Simulation summary

Within PBEsol+DMFT, LiTiRhPb (F-43m) (under 10 GPa) is found to have a largest lasting moment of a d shell in the paramagnet of 0.054 μB and a largest instantaneous moment of a d shell of 1.635 μB. ScNiF<sub>6</sub> (R-3) was studied in PBEsol+DMFT, where its largest lasting moment of a d shell in the paramagnet equals 2.813 μB and its largest instantaneous moment of a d shell equals 2.842 μB. MgScTiCSn (Pmmm) was studied in PBEsol+DMFT, where its largest lasting moment of a d shell in the paramagnet equals 0.335 μB, its largest instantaneous moment of a d shell equals 1.627 μB and its mass enhancement of the quasiparticles equals 1.294. Within PBEsol+DMFT, infinite-layer SrCuO<sub>2</sub> (+3.6% strain along the [110] axis, no transverse cell relaxation) is found to have a largest lasting moment of a d shell in the paramagnet of 0.118 μB, a largest instantaneous moment of a d shell of 0.717 μB and a mass enhancement of the quasiparticles of 1.383. Within PBEsol+DMFT, TiZr<sub>3</sub>Ga<sub>2</sub> (Fmm2) is found to have a largest lasting moment of a d shell in the paramagnet of 0.259 μB, a largest instantaneous moment of a d shell of 1.638 μB and a mass enhancement of the quasiparticles of 1.092. Cs2NaRhF6 (Fm-3m, No. 225) was studied in PBEsol+DMFT, where its largest lasting moment of a d shell in the paramagnet equals 0.020 μB and its largest instantaneous moment of a d shell equals 0.790 μB. Within PBEsol+DMFT, CrPd<sub>3</sub> (Pm-3m) (in the CrRh<sub>3</sub> lattice) is found to have a largest lasting moment of a d shell in the paramagnet of 3.976 μB and a largest instantaneous moment of a d shell of 4.125 μB. Within PBEsol+DMFT, K<sub>2</sub>CrO<sub>2</sub> (P-3m1) is found to have a largest lasting moment of a d shell in the paramagnet of 2.973 μB and a largest instantaneous moment of a d shell of 3.100 μB. Within PBEsol+DMFT, LiNbO3-type MgTiO<sub>3</sub> (-1% [11-20] uniaxial strain) is found to have a largest lasting moment of a d shell in the paramagnet of 0.028 μB and a largest instantaneous moment of a d shell of 1.171 μB. Rb<sub>2</sub>AgRhH<sub>6</sub> (P-3m1) was studied in PBEsol+DMFT, where its largest lasting moment of a d shell in the paramagnet equals 0.030 μB and its largest instantaneous moment of a d shell equals 1.067 μB. BaNiSn3 (I4mm) (+1% biaxial strain in the (001) plane) was studied in PBEsol+DMFT, where its largest lasting moment of a d shell in the paramagnet equals 0.049 μB, its largest instantaneous moment of a d shell equals 0.944 μB and its mass enhancement of the quasiparticles equals 1.101. Cs<sub>2</sub>MoBr<sub>5</sub> (P4/mmm) was studied in PBEsol+DMFT (remark: not the ground state), where its largest lasting moment of a d shell in the paramagnet equals 2.839 μB and its largest instantaneous moment of a d shell equals 3.042 μB.